Calculated properties

Compound; Functional; Remark; log10 of the forward rate constant in s⁻¹ at 200 °C; log10 of the forward rate constant in s⁻¹ at 300 °C; log10 of the forward rate constant in s⁻¹ at 400 °C; log10 of the reverse reaction rate per site in s⁻¹ at unit coverages and 300 °C
H-transfer step from adsorbed CH3COH to the Pt(111) surface, CH3COH* → CH3CO* + H*; harmonic transition-state theory on r2SCAN+rVV10//rev-vdW-DF2; the same calculation in rev-vdW-DF2 missed its lab check on barriers; 11.5; 11.7; 11.9; 8.7